* LaAgGa2In (F222): r2SCAN meta-GGA mean density of states in a window of roughly ±0.4 eV centred on E_F 0.264 states/eV per atom
* (100)-oriented CuZn3Ga surface (Cmcm, orthorhombic), 4.3 Å thick film: r2SCAN meta-GGA mean density of states in a window of roughly ±0.2 eV centred on E_F 0.376 states/eV per atom
* CaLa4Ag5 (P4/mmm, tetragonal): r2SCAN meta-GGA lattice parameter a 3.788 Å, lattice constant c 19.02 Å
* SnSi8C (Cm, monoclinic): r2SCAN meta-GGA volume per atom 19.1 Å³/atom
* La2VRh3As4 (C222, orthorhombic), lead substitutional on arsenic (site 2 of 3), 1 out of 12: r2SCAN meta-GGA mean density of states in a window of roughly ±0.4 eV centred on E_F 0.486 states/eV per atom, spin polarization near E_F 7.91 %, net spin magnetisation per cell 7.119 μB, maximum local spin moment 2.251 μB
* MgY2S3 (P-3m1, trigonal): DFT-LDA (remark: doubtful: it includes the strain energy of another functional's geometry) E_f -2.02 eV per atom
* (010)-oriented Y2IrNi surface (P21/m, monoclinic), 8.1 Å thick film: vdW-DF (remark: doubtful: it includes the strain energy of another functional's geometry) surface energy per unit area 1.55 J m-2
* Hf2SnS4Se2 (P3m1, trigonal), neutral selenium antisite on the sulfur site (site 4 of 4), 36-atom supercell, elemental reference states: optB88-vdW (remark: doubtful: it includes the strain energy of another functional's geometry) ΔE_f 0.67 eV
* Pb2CdS3 (Imm2, orthorhombic): DFT (PBEsol) Debye temperature derived from elastic moduli 194.9 K
* Pt2Ni3CuAl6 (Cm, monoclinic), gold substitutional on platinum (next to 8 Al, 1 Cu, 4 Ni and 1 Pt), 1 out of 6: r²SCAN+SOC (remark: doubtful: it includes the strain energy of another functional's geometry) ΔE_sub 1.56 eV
* LaRhGa4Si2 (P4/mmm, tetragonal): BEEF-vdW volume per atom 18.9 Å³/atom
* Mg2SiO4 (P-3m1, trigonal): HSE06 hybrid DFT calculated largest gap near E_F 6.714 eV, calculated electronic gap between occupied and empty levels 6.714 eV; vs expt.: Mg2SiO4 (forsterite, olivine, Pnma): band gap = 8.8 eV (approximate)